PET-OMat-S (machine-learned potential) run on chalcopyrite ZnSiP2 (space group I-42d, no. 122), Rh dopant on a Zn site, substitution level 1/8 finished: substitutional energy = 0.81 eV
MS0 run on AgAl6 (space group R-3m, no. 166), neutral interstitial Al, 28-atom supercell, Ag-rich conditions (remark: doubtful: it includes the strain energy of another functional's geometry) finished: E_f = 3.43 eV
PET-OMat-S (machine-learned potential) run on Hf3MoN4 (space group C2/m, no. 12) finished: V/N = 11.3 Å³/atom
PBEsol run on KNaCdSnS4(100) slab (space group I-4, no. 82), d_slab = 10.5 Å finished: E_surf = 0.32 J m⁻²
r²SCAN run on BaSrZnAl (space group R3m, no. 160), neutral Sr vacancy, 28-atom host supercell, chemical potentials taken from the elemental phases finished: E_f = 2.05 eV
HISS+SOC run on CdSiN2 (space group I-42d), (110) surface, 6.7 Å film finished: IP = 6.48 eV
PET-OMat-S (machine-learned potential) run on ordered Hf0.75Zr0.25RuCo4 (space group P-43m, no. 215) finished: E_form = -0.18 eV per atom
TASK run on galena (PbS) (space group Fm-3m), Cu substituting for Pb, 25% Cu finished: calculated largest eigenvalue gap in the neighborhood of the Fermi level = 1.034 eV, calculated energy gap between occupied and unoccupied states = 0.000 eV [observed: undoped PbS (Fm-3m): band gap 0.42 eV (300 K)]
mBEEF run on La9In3N2 (space group P-3m1, no. 164) finished: electronic density of states near the Fermi level (within about 0.4 eV) = 0.832 states/eV per atom
r²SCAN run on Cu7Sn (space group Fm-3m, no. 225), neutral Cu vacancy (next to 10 Cu and 2 Sn), 32-atom supercell finished: electronic density of states near the Fermi level (within about 0.4 eV) = 0.293 states/eV per atom
HISS run on Rb2MnHgCl6(100) slab (space group Fm-3m, no. 225), d_slab = 7.2 Å (remark: not the ground state; doubtful: the run may have ended in a false, metastable or unconverged electronic or spin state) finished: maximum site-projected spin moment = 3.498 Bohr magnetons
MACE-MPA-0 (machine-learned potential) run on Hf2Au3(101) slab (space group P4/nmm, no. 129), d_slab = 10.2 Å finished: E_surf = 1.59 J m⁻²
LDA run on Mg4Pd5Au4 (space group P-1, no. 2), Zn dopant on a Pd site (next to 3 Au, 5 Mg and 4 Pd), substitution level 1/10 finished: electronic density of states near the Fermi level (within about 0.4 eV) = 0.325 states/eV per atom
r2SCAN-L run on LiCaGaF6(11-20) slab (space group P312, no. 149), d_slab = 5.1 Å (remark: doubtful: it includes the strain energy of another functional's geometry) finished: E_surf = 0.75 J m⁻²
PBEsol run on LuTlPo2 (space group R-3m, no. 166) (remark: without LO-TO splitting) finished: highest optical phonon frequency at Γ = 123 cm-1
PET-OMat-S (machine-learned potential) run on TiRuRhZn (space group F-43m, no. 216) finished: V/N = 14.2 Å³/atom
PBEsol run on Al2B5N7 (space group C2, no. 5) finished: bulk elastic modulus = 307 GPa
PBEsol run on W3Mo5 (space group Im-3m), neutral Mo vacancy (next to 2 Mo and 6 W), 32-atom cell, W-rich finished: E_f = 3.24 eV
BEEF-vdW run on La3Bi7, (010)-cut slab, thickness ≈ 13 Å finished: electronic density of states near the Fermi level (within about 0.2 eV) = 0.554 states/eV per atom
DD-r2SCANH run on KBr2Cl (space group Cm, no. 8), S dopant on a Br site (3-fold site), substitution level 1/16 finished: calculated energy gap between occupied and unoccupied states = 3.438 eV, net spin magnetisation per cell = 1 Bohr magnetons, maximum site-projected spin moment = 0.490 Bohr magnetons
PBEsol run on Cr2Pt6B, (111)-cut slab, approximately 14 Å thick, indexed in the unit cell of the ordered structure finished: calculated band-gap energy = 0.00 eV
r²SCAN run on Ti2Pd5 (space group C2/c), (001) surface, 10.6 Å film finished: ⟨dNN⟩ = 2.523 Å, vertical distance between the film's topmost and bottommost nuclei = 9.758 Å, separation of the closest pair of atoms = 2.426 Å
HSE06 run on In6NPAs4 (space group C2, no. 5), neutral antisite P on the As sublattice (site 2 of 4), 36-atom host supercell, chemical potentials taken from the elemental phases (remark: doubtful: it includes the strain energy of another functional's geometry) finished: E_f = 0.07 eV
HSE06 run on Y3CBi (space group P63/mmc), (10-10) surface, 5.8 Å film finished: calculated band-gap energy = 0.00 eV